Computed values

We ran MS1 on MgScPd6 (P4/mmm) and found that its DOS near EF (about ±0.4 eV) is 0.838 states/eV per atom.
When a Hf-on-Al substitution (Hf_Al) in CsCl-type nickel monoaluminide (6.25% Hf) is calculated with HSE06, the DOS near EF (about ±0.4 eV) is 0.302 states/eV per atom.
When a neutral vacant S site (Va_S) (next to 3 Mo) in VMo3S4Te4 (#44) (24-atom cell) is calculated with LDA, the DOS near EF (about ±0.4 eV) is 0.539 states/eV per atom.
When a Hf-on-Ta substitution (Hf_Ta) in PdTa2Se6 (#12) (1 in 6) is calculated with rev-vdW-DF2, the DOS near EF (about ±0.4 eV) is 0.256 states/eV per atom.